Computed values

IrPt₂Cu in Pmmm; PET-OMat-S (machine-learned potential); lowest zone-center optical phonon frequency (negative if imaginary): 92.90 cm-1
V2Mn in I4/mmm; DFT (PBEsol); lowest zone-center optical phonon frequency (negative if imaginary): 229.4 cm-1
ScInO3 in R-3; r2SCAN meta-GGA; lowest zone-center optical phonon frequency (negative if imaginary): 143.3 cm-1; average κ_L at 300 K: 11.66 W/mK; lattice thermal conductivity κ_⊥ (normal to c) at 300 K: 11.69 W/mK; κ_ph ∥ c at 300 K: 11.60 W/mK; κ_l,avg (300 K, no isotope scattering): 11.67 W/mK
SrIr2O6 in P-31m; DFT (PBEsol); lowest zone-center optical phonon frequency (negative if imaginary): 114.0 cm-1
CuBC4N4 in P-43m; r2SCAN meta-GGA; lowest zone-center optical phonon frequency (negative if imaginary): 81.25 cm-1
Y₈Si₅C in I-4, under biaxial strain of +2.4% in the (001) plane, other dimensions fixed; PET-OMat-S (machine-learned potential); lowest zone-center optical phonon frequency (negative if imaginary): 44.06 cm-1
BeNaAgSiSe₄ in I-4, -1.6% uniaxial strain parallel to [110]; DFT (PBEsol); lowest zone-center optical phonon frequency (negative if imaginary): 35.20 cm-1; mean electronic dielectric constant ε_∞: 6.922; direction-averaged n(0): 2.631
Zr₂InN in R-3m; HSE06 hybrid DFT; lowest zone-center optical phonon frequency (negative if imaginary): 90.62 cm-1